alpha-As₂Te₃, Mg_{As} defect, 4i lattice site, nearest-neighbour shell of 6 Te atoms, mean separation 2.88 Å | DD-RSH-CAM | distance from the Mg atom to its nearest neighbour, Te (charge -1): 2.84 Å | displacement of the Mg atom from the lattice site (charge -1): 0.11 Å
zinc-blende ZnTe, Mg_{Zn} defect | DD-RSH-CAM | distance from the Mg atom to its nearest neighbour, Te (charge 0): 2.70 Å | displacement of the Mg atom from the lattice site (charge 0): 0.02 Å
α-GeTe, Mgᵢ defect | r2SCAN+rVV10 | distance from the Mg atom to its nearest neighbour, Te (charge +2): 2.78 Å | distance from the Mg atom to its nearest neighbour, Te (charge 0): 2.71 Å